Computed values

Q: What does DFT-HSE06 give for rhombohedral TlBiF<sub>6</sub> in R-3m?
A: The formation energy is -1.97 eV atom⁻¹.

Task: estimate the DFT-PBE result for V5Re2B8 in Immm.
Answer: formation energy -0.67 eV atom⁻¹

Task: estimate the DFT-r2SCAN result for hexagonal ZnMoO<sub>4</sub> in P6<sub>3</sub>mc.
Answer: formation energy -1.94 eV atom⁻¹
In experiments on ZnMoO4 (P-1), the formation enthalpy is -1139.7 kJ/mol.

Q: What does DFT-PBE give for cubic Th<sub>3</sub>Ni<sub>3</sub>Sb<sub>4</sub> in I-43d?
A: The formation energy is -0.92 eV atom⁻¹.

Q: What does vdW-DF3-opt2 give for La5Te4I2 in R-3m?
A: The formation energy is -1.56 eV atom⁻¹.

Q: What does HSEsol give for monoclinic Cs<sub>4</sub>Sb<sub>2</sub>I<sub>3</sub>Cl<sub>9</sub> in Cm?
A: The formation energy is -1.36 eV atom⁻¹.

Q: What does r2SCAN+D4 give for PCl4 in P1?
A: The formation energy is -0.78 eV atom⁻¹.

Q: What does DFT-r2SCAN give for rhombohedral V<sub>3</sub>Cr<sub>2</sub>B<sub>12</sub> in R-3m?
A: The formation energy is -0.51 eV atom⁻¹.

Q: What does r2SCAN+rVV10 give for cesium silver indium chloride double perovskite in Fm-3m?
A: The formation energy is -1.75 eV atom⁻¹.

Task: estimate the r2SCAN+U result for Na3VO4 in Pmn21.
Answer: formation energy -2.29 eV atom⁻¹
In experiments on Na3VO4 (phase not stated), the formation enthalpy is -420 kcal/mol (298 K).

Q: What does DFT-r2SCAN give for orthorhombic Cu<sub>2</sub>SiTe<sub>3</sub> in Imm2?
A: The formation energy is -0.11 eV atom⁻¹.

Task: estimate the DFT-PBE result for monoclinic Bi<sub>2</sub>Hg<sub>3</sub>S<sub>2</sub>Cl<sub>8</sub> in C2/m.
Answer: formation energy -0.76 eV atom⁻¹

Q: What does DFT-r2SCAN give for orthorhombic ZnMnS<sub>2</sub> in Pmc2<sub>1</sub>?
A: The formation energy is -1.04 eV atom⁻¹.

Task: estimate the r2SCAN+U result for MnFeCrTcO6 in R3.
Answer: formation energy -1.93 eV atom⁻¹

Task: estimate the DFT-r2SCAN result for rhombohedral VWF<sub>6</sub> in R-3.
Answer: formation energy -2.79 eV atom⁻¹

Q: What does r2SCAN+rVV10 give for orthorhombic LiF·2H<sub>2</sub>O in Pna2<sub>1</sub>?
A: The formation energy is -1.56 eV atom⁻¹.